Calculated properties

G0W0 with spin-orbit coupling gives ScInSi₂Se₆ (R3) a calculated E_gap of 2.46 eV. r²SCAN+D4 gives WO₂I₂ (Imm2) a principal EFG component V_zz at I of 32.87 10²¹ V/m², an asymmetry parameter of the electric field gradient at the iodine site of 0.21 and a frequency of the upper ¹²⁷I NQR line of 162.6 MHz. DFT-r2SCAN gives SrCaSnO₄ (P2₁) a heat of formation of -2.65 eV/atom. r²SCAN, of the electrons alone, at long wavelengths gives La2ZnSi3O10 (P-1) a refractive index n of 1.886 and an optical birefringence of 0.078. DFT-r2SCAN gives RhPdBe₂ (Fm3̄m) a bulk resistivity at room temperature of 3.7 μΩ·cm. r²SCAN+rVV10 gives SiO(SO₄) (C2/c) a magnetic moment per atom of 0.00 μB per atom. DFT-r2SCAN predicts that HfRhSb (P6₃mc) has a calculated E_gap of 0.00 eV. DFT-HSE06 predicts that NbS₂BrCl (P1̄) has a calculated E_gap of 2.43 eV. DFT-r2SCAN predicts that AgI₃ (P6̄m2) has a calculated density of 5.16 g/cm3 and a cohesive energy of 1.74 eV/atom. r²SCAN+rVV10 gives TaNbO₂I₄ (Cm) a heat of formation of -1.47 eV/atom. r²SCAN+rVV10 predicts that NaLiRa2F6 (P4/mmm) has a magnetic moment per atom of 0.00 μB per atom. r²SCAN+rVV10 fit to orders, mean field gives NaMnSb (P4/nmm) (transition: Néel) a mean-field Néel temperature T_N from energy mapping of 1095 K. r²SCAN with independent particles and r²SCAN's gap, at 589 nm predicts that α-NaAsF₆ (gap: own, wavelength: 589, thickness: 500) has a sub-direct-gap refractive index n(589 nm) of 1.41 and a birefringence at 589 nm (if below the direct band gap) of 0.000. r²SCAN, for the best-conducting or the mean polarisation gives Li₂AlB₄ (R3̄m) (remark: above a zero of ε1 at 2.55 eV that is too damped to count) a lowest plasmon energy for the electric field along the most conductive direction or averaged over directions of 19.10 eV. DFT-HSE06 predicts that CsTaB₆O₁₂ (R3̄c) has a calculated E_gap of 6.46 eV. DFT-r2SCAN gives ThAlSiC₂ (P3m1) (wavelength: 633, thickness: 10) a chroma of 7, a solar absorptance of a flat surface of 45 %, a light transmittance τ_v of a layer of thickness 10 nm under daylight illumination of 23 %, a hyperbolic bandwidth of 0.00 eV and a polarization contrast in reflectance at 633 nm of 4 points. DFT-r2SCAN predicts that alpha-Ta₃Ge has a volume of 17.3 Å^3/atom. DFT-r2SCAN gives LiCl (P6₃/mmc) a heat of formation of -2.05 eV/atom. Experimentally, LiCl (Fm-3m) has a formation enthalpy of -97.7 kcal/mol (single crystal, 298 K). DFT-HSE06 gives Rb₂Hg₃Sn₂F₁₂ (C2/m) a calculated E_g (direct) of 3.24 eV. r²SCAN+rVV10 predicts that spinel MgSc₂Se₄ (remark: without LO-TO splitting) has a highest Γ-point phonon frequency of 303 1/cm. DFT-HSE06 predicts that AuCrS₄ (P2/m) has a calculated E_gap of 0.82 eV. DFT-r2SCAN gives CaCdAsH (P3m1) a heat of formation of -0.65 eV/atom. optB86b-vdW predicts that Sr4Bi2Te3I2 (R-3m) has a heat of formation of -1.42 eV/atom. r²SCAN+rVV10 gives langbeinite-type Rb₂Mg₂Cr₃O₁₂ a magnetic moment per atom of 0.00 μB per atom.